formula & symmetry & system & functional & surface formation energy [J m-2] \\
\hline
Mg2NiNb2O8 & C2/c & (201) surface & r2SCAN & 1.2 \\